EAM (force field) predicts that Ag$_2$Cu$_7$ (space group C2/m, #12) has a Hill-averaged shear modulus G$_H$ of 38.18 GPa, a Young's modulus (Voigt–Reuss–Hill average) of 104.8 GPa, a ν (Hill average) of 0.372, a longitudinal wave speed c$_L$ in a polycrystal of 4.482 km/s, a transverse sound velocity v$_t$ of the polycrystalline aggregate of 2.025 km/s and a Debye characteristic temperature from elastic data of 288.5 K.
MACE-MPA-0 (machine-learned potential) predicts that Al$_4$TaTi (space group Cmcm, #63) has a Hill-averaged shear modulus G$_H$ of 77.70 GPa, a Young's modulus (Voigt–Reuss–Hill average) of 197.8 GPa, a ν (Hill average) of 0.273, a longitudinal wave speed c$_L$ in a polycrystal of 6.494 km/s, a transverse sound velocity v$_t$ of the polycrystalline aggregate of 3.630 km/s and a Debye characteristic temperature from elastic data of 479.4 K.
SevenNet-0 (machine-learned potential) gives Ba$_2$CaGe$_3$La$_3$Sn$_3$ (space group C2, #5) a Hill-averaged shear modulus G$_H$ of 12.09 GPa, a Young's modulus (Voigt–Reuss–Hill average) of 32.82 GPa, an ω$_{max}$(Γ) of the simulation cell of 131.6 cm⁻¹, an alloy formation enthalpy from the Amm2 parent compounds CaLaGeSn and BaLaGeSn of 10.14 meV/atom, a ν (Hill average) of 0.357 and a longitudinal wave speed c$_L$ in a polycrystal of 3.106 km/s.
PBEsol gives Ba$_3$Cu$_2$O$_{14}$Si$_4$Sr (space group Cm, #8) a Hill-averaged shear modulus G$_H$ of 40.86 GPa, a Young's modulus (Voigt–Reuss–Hill average) of 106.6 GPa, an ω$_{max}$(Γ) of the simulation cell of 978.6 cm⁻¹, a maximum atom-resolved spin moment of 0.615 μ_B, an alloy formation enthalpy from the P-421m parent compounds Ba$_2$CuSi$_2$O$_7$ and Sr$_2$CuSi$_2$O$_7$ of -0.692 meV/atom and a ν (Hill average) of 0.304.
PET-OMAD-S (machine-learned potential) gives Li2BaAs2 (space group I4/mmm) a Hill-averaged shear modulus G$_H$ of 30.80 GPa, a Young's modulus (Voigt–Reuss–Hill average) of 72.56 GPa, a C11 of 85.95 GPa, a C12 of 17.80 GPa, a C13 of 20.09 GPa and a C33 of 55.89 GPa.
MACE-MPA-0 (machine-learned potential) gives Al$_3$Pt$_4$Sc (space group R-3m, #166) a Hill-averaged shear modulus G$_H$ of 35.59 GPa, a Young's modulus (Voigt–Reuss–Hill average) of 98.90 GPa, a C11 of 261.9 GPa, a C12 of 154.3 GPa, a C13 of 124.2 GPa and a C33 of 136.8 GPa.
r²SCAN gives BeMn$_3$Se$_4$ (space group P-43m, #215) (remark: not the ground state) a Hill-averaged shear modulus G$_H$ of 23.09 GPa, a Young's modulus (Voigt–Reuss–Hill average) of 61.54 GPa, a maximum atom-resolved spin moment of 4.455 μ_B, an alloy formation enthalpy from the F-43m parent compounds BeSe and MnSe of 28.56 meV/atom, a ν (Hill average) of 0.333 and a longitudinal wave speed c$_L$ in a polycrystal of 4.609 km/s.
PET-OMAD-S+D3(BJ) (machine-learned potential) gives AuBr$_7$Cs$_2$ (space group I4/mmm, #139) a Hill-averaged shear modulus G$_H$ of 8.33 GPa, a Young's modulus (Voigt–Reuss–Hill average) of 21.70 GPa, a C11 of 32.03 GPa, a C12 of 27.65 GPa, a C13 of 0.56 GPa and a C33 of 44.35 GPa.
PBEsol gives Al$_2$Rb$_2$SSe$_3$ (space group P1, #1) a Hill-averaged shear modulus G$_H$ of 7.93 GPa, a Young's modulus (Voigt–Reuss–Hill average) of 20.43 GPa, a ν (Hill average) of 0.288, a longitudinal wave speed c$_L$ in a polycrystal of 2.794 km/s, a transverse sound velocity v$_t$ of the polycrystalline aggregate of 1.525 km/s and a Debye characteristic temperature from elastic data of 162.8 K.
MACE-MPA-0 (machine-learned potential) predicts that Au$_2$Ir$_3$La$_4$Rh (space group Cm, #8) has a Hill-averaged shear modulus G$_H$ of 26.01 GPa, a Young's modulus (Voigt–Reuss–Hill average) of 71.02 GPa, an ω$_{max}$(Γ) of the simulation cell of 130.1 cm⁻¹, an alloy formation enthalpy from the Cmmm parent compounds La$_2$Rh$_2$Au and La$_2$Ir$_2$Au of 0.248 meV/atom, a ν (Hill average) of 0.365 and a longitudinal wave speed c$_L$ in a polycrystal of 3.280 km/s.
PET-OMat-S (machine-learned potential) predicts that Y2Fe2In (space group P2/m) has a Hill-averaged shear modulus G$_H$ of 36.52 GPa, a Young's modulus (Voigt–Reuss–Hill average) of 94.50 GPa, a ν (Hill average) of 0.294, a longitudinal wave speed c$_L$ in a polycrystal of 4.420 km/s, a transverse sound velocity v$_t$ of the polycrystalline aggregate of 2.389 km/s and a Debye characteristic temperature from elastic data of 287.8 K.
PET-OMat-S (machine-learned potential) predicts that CdHg$_2$S$_5$Zn$_2$ (space group R3m, #160) has a Hill-averaged shear modulus G$_H$ of 20.84 GPa, a Young's modulus (Voigt–Reuss–Hill average) of 55.61 GPa, a C11 of 80.11 GPa, a C12 of 41.45 GPa, a C13 of 39.36 GPa and a C33 of 106.5 GPa.
PET-OMat-S (machine-learned potential) predicts that C$_4$CrV$_5$ (space group Cm, #8) has a Hill-averaged shear modulus G$_H$ of 136.4 GPa, a Young's modulus (Voigt–Reuss–Hill average) of 349.0 GPa, an ω$_{max}$(Γ) of the simulation cell of 752.3 cm⁻¹, an alloy formation enthalpy from the Cmcm parent compounds Cr$_3$C$_2$ and V$_3$C$_2$ of 8.131 meV/atom, a ν (Hill average) of 0.280 and a longitudinal wave speed c$_L$ in a polycrystal of 8.574 km/s.
MACE-MPA-0 (machine-learned potential) predicts that TaNb3Ru2 (space group Amm2) has a Hill-averaged shear modulus G$_H$ of 61.93 GPa, a Young's modulus (Voigt–Reuss–Hill average) of 171.1 GPa, an ω$_{max}$(Γ) of the simulation cell of 242.6 cm⁻¹, an alloy formation enthalpy from the I4/mmm parent compounds Ta$_2$Ru and Nb$_2$Ru of -6.089 meV/atom, a ν (Hill average) of 0.381 and a longitudinal wave speed c$_L$ in a polycrystal of 5.409 km/s.
SevenNet-0 (machine-learned potential) gives Cs4IrS3O (space group P1) (remark: not the ground state) a Hill-averaged shear modulus G$_H$ of 6.10 GPa, a Young's modulus (Voigt–Reuss–Hill average) of 15.80 GPa, an ω$_{max}$(Γ) of the simulation cell of 669.2 cm⁻¹, an alloy formation enthalpy from the C2/m parent compounds Cs$_4$IrO$_4$ and Cs$_4$IrS$_4$ of 46.71 meV/atom, a ν (Hill average) of 0.295 and a longitudinal wave speed c$_L$ in a polycrystal of 2.148 km/s.
PBEsol predicts that Al$_2$Ca$_3$Ge$_4$ (space group C2/m, #12) has a Hill-averaged shear modulus G$_H$ of 36.22 GPa, a Young's modulus (Voigt–Reuss–Hill average) of 89.30 GPa, a ν (Hill average) of 0.233, a longitudinal wave speed c$_L$ in a polycrystal of 5.133 km/s, a transverse sound velocity v$_t$ of the polycrystalline aggregate of 3.030 km/s and a Debye characteristic temperature from elastic data of 358.2 K.
MACE-MPA-0 (machine-learned potential) gives Mo$_3$Nb$_2$ (space group R-3m, #166) a Hill-averaged shear modulus G$_H$ of 89.86 GPa, a Young's modulus (Voigt–Reuss–Hill average) of 242.8 GPa, a C11 of 387.0 GPa, a C12 of 201.8 GPa, a C13 of 229.4 GPa and a C33 of 348.8 GPa.
MACE-MPA-0 (machine-learned potential) predicts that AgAl$_4$Cu$_3$O$_8$ (space group R-3m, #166) has a Hill-averaged shear modulus G$_H$ of 72.93 GPa, a Young's modulus (Voigt–Reuss–Hill average) of 190.5 GPa, a C11 of 277.6 GPa, a C12 of 87.13 GPa, a C13 of 79.70 GPa and a C33 of 458.2 GPa.
SevenNet-0 (machine-learned potential) gives La$_2$O$_7$Si$_2$ (space group P4$_3$2$_1$2, #96) a Hill-averaged shear modulus G$_H$ of 33.50 GPa, a Young's modulus (Voigt–Reuss–Hill average) of 91.03 GPa, a C11 of 195.4 GPa, a C12 of 98.48 GPa, a C13 of 50.81 GPa and a C33 of 182.1 GPa.
PBEsol predicts that CaCuScSe$_3$ (space group P2$_1$/m, #11) has a Hill-averaged shear modulus G$_H$ of 28.92 GPa, a Young's modulus (Voigt–Reuss–Hill average) of 74.35 GPa, a ν (Hill average) of 0.286, a longitudinal wave speed c$_L$ in a polycrystal of 4.381 km/s and a transverse sound velocity v$_t$ of the polycrystalline aggregate of 2.400 km/s.
SevenNet-l3i5+D3(BJ) (machine-learned potential) predicts that AgAuCa$_4$N$_2$ (space group Amm2, #38) has a Hill-averaged shear modulus G$_H$ of 30.46 GPa, a Young's modulus (Voigt–Reuss–Hill average) of 78.25 GPa, a ν (Hill average) of 0.284, a longitudinal wave speed c$_L$ in a polycrystal of 4.377 km/s, a transverse sound velocity v$_t$ of the polycrystalline aggregate of 2.403 km/s and a Debye characteristic temperature from elastic data of 296.8 K.
SevenNet-0 (machine-learned potential) predicts that La$_3$N$_3$Ni$_2$P$_2$ (space group I4/mmm, #139) has a Hill-averaged shear modulus G$_H$ of 50.99 GPa, a Young's modulus (Voigt–Reuss–Hill average) of 137.3 GPa, a C11 of 209.6 GPa, a C12 of 129.7 GPa, a C13 of 114.2 GPa and a C33 of 209.4 GPa.
r²SCAN predicts that K$_2$PdSe$_2$ (space group Cmc2$_1$, #36) has a Hill-averaged shear modulus G$_H$ of 11.92 GPa, a Young's modulus (Voigt–Reuss–Hill average) of 31.67 GPa, a ν (Hill average) of 0.328, a longitudinal wave speed c$_L$ in a polycrystal of 3.384 km/s, a transverse sound velocity v$_t$ of the polycrystalline aggregate of 1.711 km/s and a Debye characteristic temperature from elastic data of 188.2 K.
LDA gives Ba$_4$H$_4$SeTe (space group Cmmm, #65) a Hill-averaged shear modulus G$_H$ of 20.13 GPa, a Young's modulus (Voigt–Reuss–Hill average) of 52.12 GPa, an ω$_{max}$(Γ) of the simulation cell of 893.6 cm⁻¹, a ν (Hill average) of 0.295, a longitudinal wave speed c$_L$ in a polycrystal of 3.607 km/s and a transverse sound velocity v$_t$ of the polycrystalline aggregate of 1.946 km/s.